Computed values

According to r2SCAN+rVV10, a single adsorbed tantalum atom on (111)-oriented copper strained 3% in biaxial tension has an adatom–Cu bond length (shortest) at the lowest-barrier diffusion transition state of 2.43 Å, a hTS of the easiest hop (zero at the clean surface's outermost atom) of 1.81 Å, a Bader charge at the saddle point of the lowest-barrier hop of 0.62 e and an abs(μ_spin) on the adatom (Hirshfeld, easiest-hop saddle) of 2.07 Bohr magnetons.